Computed values

PBEsol predicts that a neutral Pd antisite on the Ag site in PdAg$_{2}$F$_{6}$ (space group P$\bar{3}$1m, #162) (27-atom cell) has a total spin magnetic moment of the cell of 1 Bohr magnetons and a highest spin moment of any atom of 0.866 Bohr magnetons. r2SCAN predicts that a neutral Cr vacancy (site 1 of 2) in ScAgCr2O8 (space group I-4m2) (36-atom cell) has a total spin magnetic moment of the cell of 4 Bohr magnetons and a highest spin moment of any atom of 0.638 Bohr magnetons. LDA predicts that substitutional Sn on the Ni site in ilmenite nickel titanium oxide (25% Sn) (remark: not the ground state) has a total spin magnetic moment of the cell of 3.931 Bohr magnetons and a highest spin moment of any atom of 1.472 Bohr magnetons. PBEsol predicts that Ca substituting for Sr in SrFe2OSe2 (space group Pmmn) (1 in 4) (remark: not the ground state; doubtful: the moment doesn't fit the electron count, so bands are partly filled on this k-mesh) has a total spin magnetic moment of the cell of 26.28 Bohr magnetons and a highest spin moment of any atom of 2.774 Bohr magnetons. r2SCAN predicts that a neutral Br monovacancy (3-fold site) in ordered Cs$_{0.6}$Li$_{0.4}$Br (space group Imm2, #44) (30-atom cell) has a total spin magnetic moment of the cell of 1 Bohr magnetons and a highest spin moment of any atom of 0.054 Bohr magnetons. mBJ gives Sb substituting for Cd (next to 4 Se) in Cd3Se2Te (space group P31m) (1 in 18) a total spin magnetic moment of the cell of 1 Bohr magnetons and a highest spin moment of any atom of 0.338 Bohr magnetons. PBEsol predicts that substitutional Bi on the Si site in SiO$_{2}$ (silicon dioxide) (space group I$\bar{4}$2d, #122) (1 in 16) has a total spin magnetic moment of the cell of 1 Bohr magnetons and a highest spin moment of any atom of 0.160 Bohr magnetons. LDA gives a neutral Cs vacancy in Cs2ZrO3 (space group Cmcm) (36-atom cell) a total spin magnetic moment of the cell of 0.997 Bohr magnetons and a highest spin moment of any atom of 0.072 Bohr magnetons. mBEEF gives a neutral As monovacancy in SrAs (space group Immm, #71) (32-atom cell) (remark: doubtful) a total spin magnetic moment of the cell of 0.500 Bohr magnetons and a highest spin moment of any atom of 0.044 Bohr magnetons. TM predicts that neutral interstitial H in CsGaBiH (space group P3m1, #156) (36-atom cell) (remark: doubtful) has a total spin magnetic moment of the cell of 0.250 Bohr magnetons and a highest spin moment of any atom of 0.039 Bohr magnetons. r2SCAN predicts that a neutral Se vacancy (next to 3 Co) in Sr2CoZnO2Se2 (space group Cm) (32-atom cell) has a total spin magnetic moment of the cell of 0.000 Bohr magnetons and a highest spin moment of any atom of 2.194 Bohr magnetons. r2SCAN+rVV10 predicts that Zr substituting for Fe in epsilon-FeSi (space group P213) (1 in 32) (remark: doubtful: the moment doesn't fit the electron count, so bands are partly filled on this k-mesh) has a total spin magnetic moment of the cell of 28.12 Bohr magnetons and a highest spin moment of any atom of 1.845 Bohr magnetons. PBEsol gives substitutional Au on the Mg site in Li$_{2}$MgBr$_{4}$ (space group Cmmm, #65) (1 in 8) a total spin magnetic moment of the cell of 1 Bohr magnetons and a highest spin moment of any atom of 0.367 Bohr magnetons. r2SCAN+rVV10 gives substitutional Ba on the Cs site in CsCaAt$_{3}$ (space group P6$_{3}$/mmc, #194) (1 in 6) (remark: doubtful: the moment doesn't fit the electron count, so bands are partly filled on this k-mesh) a total spin magnetic moment of the cell of 0.750 Bohr magnetons and a highest spin moment of any atom of 0.337 Bohr magnetons. r2SCAN+rVV10 gives N substituting for O in Rb2IrO2F4 (space group C2/m) (1 in 8) a total spin magnetic moment of the cell of 3 Bohr magnetons and a highest spin moment of any atom of 0.358 Bohr magnetons. AK13 predicts that substitutional As on the Se site (next to 3 Cr and 1 Mn) in Mn$_{2}$Cr$_{3}$AlSe$_{8}$ (space group R$\bar{3}$m, #166) (1 in 16) has a total spin magnetic moment of the cell of 37 Bohr magnetons and a highest spin moment of any atom of 4.402 Bohr magnetons.